Compound & System & Method & Remark & Thermodynamic energy threshold E$_{thr}$ at 0 K [eV] \\
\hline
gas-phase dissociative electron attachment e⁻ + SnH2(tBu) → SnH2 + tBu⁻ & - & PBE0-D3(BJ)//ωB97X-D3(BJ) & not checked against measurements & 1.54 \\
gas-phase dissociative ionization e⁻ + Cu(allyl)2 → Cu(allyl)⁺ + allyl + 2 e⁻ & - & PBE0-D3(BJ)//ωB97X-D3(BJ) & not checked against measurements & 8.75 \\
gas-phase ion-pair formation e⁻ + TiEtCl2 → TiEtCl⁺ + Cl⁻ + e⁻ & - & B2GP-PLYP-D3(BJ)//ωB97X-D3(BJ) & not checked against measurements & 8.15 \\
the gas-phase dissociative ionization e⁻ + InS → In⁺ + S + 2 e⁻ & - & B2GP-PLYP-D3(BJ)//ωB97X-D3(BJ) & not checked against measurements & 8.77 \\
the gas-phase dissociative electron attachment e⁻ + SeCl(NEtMe) → Se(NEtMe) + Cl⁻ & - & CCSD(T)//ωB97X-D3(BJ) & not checked against measurements & -0.98 \\
the gas-phase dissociative electron attachment e⁻ + Al(SiH3)Cl → AlCl⁻ + SiH3 & - & r2SCAN-D4//ωB97X-D3(BJ) & not checked against measurements & 0.87 \\
gas-phase dissociative ionization e⁻ + TaF5(PMe3) → TaF4(PMe3)⁺ + F + 2 e⁻ & - & ωB97M-V//ωB97X-D3(BJ) & not checked against measurements & 12.29 \\
gas-phase ion-pair dissociation e⁻ + SnF$_2$(NH$_2$)$_2$ → SnF(NH$_2$)$_2$⁺ + F⁻ + e⁻ & - & B2GP-PLYP-D3(BJ)//ωB97X-D3(BJ) & not checked against measurements & 9.05 \\
the gas-phase dissociative ionization e⁻ + RhOI → RhO + I⁺ + 2 e⁻ & - & r2SCAN-D4//ωB97X-D3(BJ) & not checked against measurements; includes a large, rough spin-orbit shift & 12.90 \\
gas-phase DEA reaction CHF=CH + e⁻ → C$_2$H$_2$ + F⁻ & parent molecule: 2-fluorovinyl radical & B2GP-PLYP-D3(BJ)//ωB97X-D3(BJ) & not checked against measurements & -1.50 \\
polar dissociation of an isolated BF(OH) molecule to BF⁺ and OH⁻ by electron impact & - & PBE0-D3(BJ)//ωB97X-D3(BJ) & not checked against measurements & 13.51 \\
gas-phase dissociative electron attachment e⁻ + 2-C4F6 → CF3CC + CF3⁻ & parent molecule: hexafluoro-2-butyne & CCSD(T)//ωB97X-D3(BJ) & not checked against measurements & 3.57 \\